Simulation summary

Formula & Case & Functional & Remark & Result \\
\hline
gas-phase reaction SnH3(SiMe3) → SnH2 + SiHMe3 & - & ωB97M(2)//PBE0-D3(BJ) & not checked against measurements & enthalpy of activation at 298 K (one step) 126.6 kJ mol⁻¹ \\
gas-phase reaction GeMe3(NiPr2) → GeMe3(NHiPr) + propene & - & ωB97M-V//PBE0-D3(BJ) & not checked against measurements & enthalpy of activation at 298 K (one step) 261.8 kJ mol⁻¹; one-step free-energy barrier, ΔG‡, at T = 298 K and p = 1 bar 263 kJ mol⁻¹; one-step free-energy barrier, ΔG‡, at T = 500 K and p = 1 bar 264 kJ mol⁻¹; one-step free-energy barrier, ΔG‡, at T = 700 K and p = 1 bar 264 kJ mol⁻¹ \\
the gas-phase reaction Si(OMe)4 + H2O → Si(OH)(OMe)3 + MeOH & - & PBE0-D3(BJ) & not checked against measurements; the barrier from the reactants' complex may be much higher & enthalpy of activation at 298 K (one step, relative to separated reactants) 82.8 kJ mol⁻¹; ΔS^‡ of the elementary step at 298 K and 1 bar, vs. separated reactants -170 J/(mol K) \\
gas-phase reaction Te(tBu)2 + H2O → Te(tBu)(OH) + isobutane & - & PBE0-D3(BJ) & not checked against measurements; the barrier from the reactants' complex may be much higher & enthalpy of activation at 298 K (one step, relative to separated reactants) 221.7 kJ mol⁻¹; ΔS^‡ of the elementary step at 298 K and 1 bar, vs. separated reactants -136 J/(mol K) \\
gas-phase reaction ZrCp2Me2 + HF → ZrCpMe2F + CpH & - & ωB97M(2)//PBE0-D3(BJ) & not checked against measurements; the barrier from the reactants' complex may be much higher & enthalpy of activation at 298 K (one step, relative to separated reactants) 77.3 kJ mol⁻¹ \\
gas-phase reaction Co(iPr-amd)2 + H2 → CoH(iPr-amd) + HiPr-amd & iPr-amd: N,N'-diisopropylacetamidinato & PBE0-D3(BJ) & not checked against measurements; the saddle lies below the separated products; oxidative addition wasn't searched & enthalpy of activation at 298 K (one step, relative to separated reactants) 54.8 kJ mol⁻¹; ΔS^‡ of the elementary step at 298 K and 1 bar, vs. separated reactants -135 J/(mol K) \\
gas-phase reaction Zn(NEtMe)2 + H2O → Zn(NEtMe)(OH) + HNEtMe & - & ωB97M(2)//PBE0-D3(BJ) & not checked against measurements; the saddle lies below the separated products; the reactants first form a complex; the barrier from the reactants' complex may be much higher & enthalpy of activation at 298 K (one step, relative to separated reactants) -25.3 kJ mol⁻¹ \\
gas-phase reaction MoO2Br2 + cyclo[NHSiH2NHSiH2] → MoO2(NHSiH2NHSiH2Br)Br & second reactant: a molecular model of a silazane ring of two Si; surface modeled: silicon nitride & PBE0-D3(BJ)//ωB97X-D3(BJ) & not checked against measurements; a structure keeps a stray imaginary mode & 298 K activation enthalpy for the singlet channel measured from the separated-reactant asymptote -12.7 kJ mol⁻¹ \\
the gas-phase protolysis WCl5 + HN(CH3)2 → W(N(CH3)2)Cl4 + HCl & - & ωB97M-V//ωB97X-D3(BJ) & this method missed its lab check on activation energies; strong spin-orbit coupling is left out & enthalpic barrier at 298 K from infinitely separated reactants along the doublet reaction path 13.1 kJ mol⁻¹ \\
gas-phase reaction WOBr4 + H2 → W(O)HBr3 + HBr & - & CCSD(T)//PBE0-D3(BJ) & not checked against measurements & enthalpy of activation at 298 K (one step, relative to separated reactants) 107.2 kJ mol⁻¹ \\
ligand redistribution MoCl$_5$(g) + SiH$_2$Cl$_2$(g) → MoHCl$_4$(g) + SiHCl$_3$(g) & - & PW6B95-D3(BJ)//ωB97X-D3(BJ) (ωB97X-V for some structures) & not checked against measurements & enthalpic barrier at 298 K from infinitely separated reactants along the doublet reaction path 36.0 kJ mol⁻¹ \\
the gas-phase reaction Si(NMe2)3(OtBu) → Si(NMe2)3(OH) + Me2C=CH2 & - & ωB97M(2)//PBE0-D3(BJ) & not checked against measurements & enthalpy of activation at 298 K (one step) 240.7 kJ mol⁻¹ \\
the gas-phase reaction SiH2Cl2 + NH3 → SiHCl2(NH2) + H2 & - & CCSD(T)//PBE0-D3(BJ) & not checked against measurements; the barrier from the reactants' complex may be much higher & enthalpy of activation at 298 K (one step, relative to separated reactants) 154.7 kJ mol⁻¹ \\
gas-phase reaction Zn(OMe)2 → ZnH(OMe) + HCHO & - & ωB97M(2)//PBE0-D3(BJ) & not checked against measurements & enthalpy of activation at 298 K (one step) 158.9 kJ mol⁻¹ \\
gas-phase reaction Si(OH)(OtBu)3 → Si(OH)2(OtBu)2 + Me2C=CH2 & - & ωB97M-V//PBE0-D3(BJ) & not checked against measurements & enthalpy of activation at 298 K (one step) 230.2 kJ mol⁻¹; one-step free-energy barrier, ΔG‡, at T = 298 K and p = 1 bar 227 kJ mol⁻¹; one-step free-energy barrier, ΔG‡, at T = 500 K and p = 1 bar 225 kJ mol⁻¹; one-step free-energy barrier, ΔG‡, at T = 700 K and p = 1 bar 223 kJ mol⁻¹ \\
gas-phase reaction SiH3(OiPr) → SiH3(OH) + propene & - & ωB97M-V//PBE0-D3(BJ) & not checked against measurements & enthalpy of activation at 298 K (one step) 247.8 kJ mol⁻¹; one-step free-energy barrier, ΔG‡, at T = 298 K and p = 1 bar 246 kJ mol⁻¹; one-step free-energy barrier, ΔG‡, at T = 500 K and p = 1 bar 245 kJ mol⁻¹; one-step free-energy barrier, ΔG‡, at T = 700 K and p = 1 bar 245 kJ mol⁻¹ \\